Simulation summary

formula & system & theory & remark & result \\
\hline
transfer of one hydrogen atom from CoH(PF$_3$)$_4$* to the surface, leaving Co(PF$_3$)$_4$*, on I-modified CoSi(100) (Co/Si-terminated, 3.8 preadsorbed I/nm²) & slab area 1.56 × 10⁻¹⁴ cm² per cell & rev-vdW-DF2 & this method missed its lab check on clean surfaces' barriers; the search may have missed a lower arrangement of the layer; any barrier to entering the layer is left out & E$_{TS}$ − E(gas-phase reactant) 0.09 eV \\
cleavage of Si$_2$H$_6$* into SiH$_3$SiH$_2$* and H* on the (111) face of iridium predosed with 2.5 Me-amd per square nanometre & 1.61 nm² cell, Me-amd: N,N'-dimethylacetamidinate & RPBE//rev-vdW-DF2 & the saddle is mainly another motion than the bond's breaking; further bonds break past the saddle & E$_{TS}$ − E(gas-phase reactant) 1.04 eV \\
reaction Rh(MeCp)(chd)* → Rh(cyclo[C(CH2)CHCHCHCH])(chd)* + H* on Rh(111) precovered with 7.6 O per nm² & 1.57 nm² cell, chd: 1,3-cyclohexadiene & r2SCAN+rVV10//rev-vdW-DF2 & the same calculation in rev-vdW-DF2 missed its lab check on clean surfaces' barriers; the layer has a lower arrangement that the search missed; the barrier may be too high, as the path starts above the reactants' lowest state; the layer rearranges into a higher form than its reference, and a lower one may exist; the search may have missed a lower arrangement of the layer; any barrier to entering the layer is left out; the slab's lower magnetic state isn't used & E$_{TS}$ − E(gas-phase reactant) -0.83 eV \\
AlCl3* → AlCl2* + Cl* on Al/Sc-terminated Al3Sc(111) with 3.0 (Cp) per nm² already adsorbed & in-plane cell area 2.03 nm² & optB88-vdW//rev-vdW-DF2 & the same calculation in rev-vdW-DF2 missed its lab check on clean surfaces' barriers; the saddle has no imaginary mode on a rigid slab; the surface itself rearranges; may include a further rebuilding of the surface & E$_{TS}$ − E(gas-phase reactant) -1.20 eV \\
reaction MoH2(EtCp)2* → MoH2(cyclo[C(CH2CH2)CHCHCHCH])(EtCp)* + H* on Mo(110) precovered with 9.1 NH per nm² & slab area 1.75 × 10⁻¹⁴ cm² per cell & optB88-vdW//rev-vdW-DF2 & the same calculation in rev-vdW-DF2 missed its lab check on clean surfaces' barriers; the layer has a lower arrangement that the search missed; the program warned about an electronic state; the layer rearranges into a higher form than its reference, and a lower one may exist & E$_{TS}$ − E(gas-phase reactant) -1.01 eV; transition-state energy relative to that on the clean surface, both referenced to the gas phase 2.79 eV \\
reaction AlH3(N(CH3)3)* → AlH3* + N(CH3)3* on Al-terminated Al3Ti(110) precovered with 6.4 I per nm² & slab area 1.4 × 10⁻¹⁴ cm² per cell & rev-vdW-DF2 & this method missed its lab check on clean surfaces' barriers; the layer has a lower arrangement that the search missed; any barrier to entering the layer is left out; only an estimate, as no saddle converged & E$_{TS}$ − E(gas-phase reactant) -0.33 eV \\
reaction Ru(MeCp)2* → Ru(cyclo[C(CH2)CHCHCHCH])(MeCp)* + H* on Ru(0001) precovered with 7.5 NH per nm² & slab area 1.59 × 10⁻¹⁴ cm² per cell & optB88-vdW//rev-vdW-DF2 & the same calculation in rev-vdW-DF2 missed its lab check on clean surfaces' barriers; the layer has a lower arrangement that the search missed; any barrier to entering the layer is left out & E$_{TS}$ − E(gas-phase reactant) 0.14 eV \\
reaction Al(CH3CH(CH2)CH3)3* → Al(CH3CH(CH2)CH3)2* + CH3CH(CH2)CH3* on Al-terminated RuAl(100) precovered with 6.2 CO per nm² & slab area 1.61 × 10⁻¹⁴ cm² per cell & r2SCAN+rVV10//rev-vdW-DF2 & the same calculation in rev-vdW-DF2 missed its lab check on clean surfaces' barriers; the barrier may be far too high, as the path may not begin at the reactant's lowest pose; the layer rearranges into a higher form than its reference, and a lower one may exist; any barrier to entering the layer is left out; only an estimate, as no saddle converged & E$_{TS}$ − E(gas-phase reactant) -0.47 eV \\
reaction Co(CH$_2$CHCH$_2$)(CO)$_3$* → Co(CO)$_3$* + CH$_2$CHCH$_2$* on Si-terminated CoSi$_2$(111) precovered with 5.4 CH$_3$ per nm² & slab area 1.49 × 10⁻¹⁴ cm² per cell & optB88-vdW//rev-vdW-DF2 & the same calculation in rev-vdW-DF2 missed its lab check on clean surfaces' barriers; the barrier may be far too high, as the path may not begin at the reactant's lowest pose; the surface itself rearranges; a lower path may have been missed & E$_{TS}$ − E(gas-phase reactant) 0.11 eV \\
bond-scission step SiCl$_3$N(C(CH$_3$)(NCH$_3$))(CH$_3$)* -> SiCl$_2$N(C(CH$_3$)(NCH$_3$))(CH$_3$)* + Cl* on Ni/Si-terminated NiSi(010) in the b < a < c axis setting & - & RPBE//rev-vdW-DF2 & may include a sideways shift of the top layer, which this method favours; the saddle is mainly another motion than the bond's breaking & E$_{TS}$ − E(gas-phase reactant) 0.97 eV \\
H transfer to the surface (SiH$_3$N(CH$_3$)$_2$* → SiH$_2$N(CH$_3$)$_2$* + H*) on the Si-terminated (112) slab of tetragonal MoSi$_2$ with a preadsorbed Br layer of 6.5 atoms nm⁻² & slab area 1.24 × 10⁻¹⁴ cm² per cell & rev-vdW-DF2 & this method missed its lab check on clean surfaces' barriers; the layer has a lower arrangement that the search missed; the surface itself rearranges & E$_{TS}$ − E(gas-phase reactant) 0.59 eV; transition-state energy relative to that on the clean surface, both referenced to the gas phase 1.46 eV \\
reaction Ti(N(CH3)2)2Cl2* → Ti(N(CH3)2)2Cl* + Cl* on Al-terminated γ-TiAl(110) precovered with 5.8 C2H5 per nm² & slab area 1.37 × 10⁻¹⁴ cm² per cell & rev-vdW-DF2 & this method missed its lab check on clean surfaces' barriers; the barrier may be too high, as the path starts above the reactants' lowest state; the surface itself rearranges; the program warned about an electronic state; the layer rearranges into a higher form than its reference, and a lower one may exist; may include a further rebuilding of the surface & E$_{TS}$ − E(gas-phase reactant) 0.63 eV \\